First-principles data

Compound & Symmetry & Functional & Remark & Elastic tensor component C$_{11}$ [GPa] & Elastic tensor component C$_{12}$ [GPa] & Elastic tensor component C$_{13}$ [GPa] & Elastic tensor component C$_{33}$ [GPa] & Elastic tensor component C$_{44}$ [GPa] & Elastic tensor component C$_{66}$ [GPa] \\
\hline
orthorhombic potassium cyanide & Pmmn & LAK & in the model cell's axes, which needn't be the real crystal's & 33.7 & 4.7 & 26.9 & 39.6 & 3.3 & 4.6 \\